## pseudomorphic Rh on monolayer h-BN
rev-vdW-DF2 results
remark: the same calculation in r2SCAN+rVV10 missed its lab check on wetting
ΔE per atom for adding monolayer 1 from unstrained bulk metal (< 0 for wetting): 1.78 eV
layer-resolved formation energy per atom, ML 2, relative to unstrained bulk metal: 0.12 eV
layer-resolved formation energy per atom, ML 3, relative to unstrained bulk metal: 0.43 eV
energy per unit area to cover the bare substrate with one monolayer taken from the bulk metal: 5.23 J m-2
−E_ads per atom for the first monolayer, relative to free atoms (positive = bound): 4.33 eV

## pseudomorphic Ru/Pd(111)
rev-vdW-DF2 results
remark: the same calculation in r2SCAN+rVV10 missed its lab check on wetting
ΔE per atom for adding monolayer 1 from unstrained bulk metal (< 0 for wetting): 0.90 eV
layer-resolved formation energy per atom, ML 2, relative to unstrained bulk metal: -0.25 eV
layer-resolved formation energy per atom, ML 3, relative to unstrained bulk metal: -0.03 eV
energy per unit area to cover the bare substrate with one monolayer taken from the bulk metal: 2.17 J m-2
−E_ads per atom for the first monolayer, relative to free atoms (positive = bound): 6.26 eV
energy cost per atom of placing the first monolayer in the second layer, with the substrate's top layer above it: -0.57 eV

## pseudomorphic Mg overlayer on clean TaC(100)
PBEsol results
remark: the same calculation in r2SCAN+rVV10 missed its lab check on wetting
ΔE per atom for adding monolayer 1 from unstrained bulk metal (< 0 for wetting): -0.27 eV
layer-resolved formation energy per atom, ML 2, relative to unstrained bulk metal: -0.02 eV
layer-resolved formation energy per atom, ML 3, relative to unstrained bulk metal: 0.03 eV
energy per unit area to cover the bare substrate with one monolayer taken from the bulk metal: -0.44 J m-2
−E_ads per atom for the first monolayer, relative to free atoms (positive = bound): 1.99 eV

## pseudomorphic Nb on monolayer WSe2
r2SCAN+rVV10 results
remark: this method missed its lab check on wetting
ΔE per atom for adding monolayer 1 from unstrained bulk metal (< 0 for wetting): 2.64 eV
layer-resolved formation energy per atom, ML 2, relative to unstrained bulk metal: -0.21 eV
layer-resolved formation energy per atom, ML 3, relative to unstrained bulk metal: 0.29 eV
energy per unit area to cover the bare substrate with one monolayer taken from the bulk metal: 4.48 J m-2
−E_ads per atom for the first monolayer, relative to free atoms (positive = bound): 4.12 eV

## pseudomorphic Rh/Pd(100)
r2SCAN+rVV10 results
remark: this method missed its lab check on wetting; the slab's magnetism may be an artefact
ΔE per atom for adding monolayer 1 from unstrained bulk metal (< 0 for wetting): 0.54 eV
energy per unit area to cover the bare substrate with one monolayer taken from the bulk metal: 1.13 J m-2
−E_ads per atom for the first monolayer, relative to free atoms (positive = bound): 5.25 eV
energy cost per atom of placing the first monolayer in the second layer, with the substrate's top layer above it: -0.41 eV

## pseudomorphic Pd/Mo(100)
r2SCAN+rVV10 results
remark: this method missed its lab check on wetting; the slab's magnetism may be an artefact; this method wrongly makes the bulk metal magnetic
ΔE per atom for adding monolayer 1 from unstrained bulk metal (< 0 for wetting): -0.79 eV
layer-resolved formation energy per atom, ML 2, relative to unstrained bulk metal: -0.16 eV
layer-resolved formation energy per atom, ML 3, relative to unstrained bulk metal: 0.21 eV
energy per unit area to cover the bare substrate with one monolayer taken from the bulk metal: -1.29 J m-2

## pseudomorphic V on TiN(111) with a full monolayer of O on the next N sites
PBEsol results
remark: the same calculation in r2SCAN+rVV10 missed its lab check on wetting; an idealized termination
ΔE per atom for adding monolayer 1 from unstrained bulk metal (< 0 for wetting): 1.73 eV
energy per unit area to cover the bare substrate with one monolayer taken from the bulk metal: 3.58 J m-2

## pseudomorphic Al/Pt(111)
r2SCAN+rVV10 results
remark: this method missed its lab check on wetting; the slab's magnetism may be an artefact
ΔE per atom for adding monolayer 1 from unstrained bulk metal (< 0 for wetting): -1.19 eV
layer-resolved formation energy per atom, ML 2, relative to unstrained bulk metal: -0.20 eV
layer-resolved formation energy per atom, ML 3, relative to unstrained bulk metal: 0.05 eV
energy per unit area to cover the bare substrate with one monolayer taken from the bulk metal: -2.85 J m-2
−E_ads per atom for the first monolayer, relative to free atoms (positive = bound): 4.92 eV
energy cost per atom of placing the first monolayer in the second layer, with the substrate's top layer above it: -1.12 eV

## pseudomorphic Pt on bare cubic TaN(100)
rev-vdW-DF2 results
remark: the same calculation in r2SCAN+rVV10 missed its lab check on wetting; depends on the slab's thickness, as the crystal is unstable; includes a change of the substrate itself; a soft, vacancy-free slab, unlike the real crystal; the slab's layers can slide, which moves energies by 0.2 eV
ΔE per atom for adding monolayer 1 from unstrained bulk metal (< 0 for wetting): 0.00 eV
layer-resolved formation energy per atom, ML 2, relative to unstrained bulk metal: 0.72 eV
energy per unit area to cover the bare substrate with one monolayer taken from the bulk metal: -0.01 J m-2

## pseudomorphic Mg on clean Ti-terminated TiN(111)
RPBE results
remark: the same calculation in r2SCAN+rVV10 missed its lab check on wetting; the slab's magnetism may be an artefact
ΔE per atom for adding monolayer 1 from unstrained bulk metal (< 0 for wetting): -0.51 eV
layer-resolved formation energy per atom, ML 2, relative to unstrained bulk metal: -0.02 eV
layer-resolved formation energy per atom, ML 3, relative to unstrained bulk metal: 0.04 eV
energy per unit area to cover the bare substrate with one monolayer taken from the bulk metal: -1.05 J m-2
−E_ads per atom for the first monolayer, relative to free atoms (positive = bound): 1.84 eV

## pseudomorphic Os on Pd(110)
rev-vdW-DF2 results
remark: the same calculation in r2SCAN+rVV10 missed its lab check on wetting
ΔE per atom for adding monolayer 1 from unstrained bulk metal (< 0 for wetting): 1.70 eV
layer-resolved formation energy per atom, ML 2, relative to unstrained bulk metal: -0.22 eV
layer-resolved formation energy per atom, ML 3, relative to unstrained bulk metal: 0.32 eV
energy per unit area to cover the bare substrate with one monolayer taken from the bulk metal: 2.51 J m-2
−E_ads per atom for the first monolayer, relative to free atoms (positive = bound): 7.01 eV
energy cost per atom of placing the first monolayer in the second layer, with the substrate's top layer above it: -0.85 eV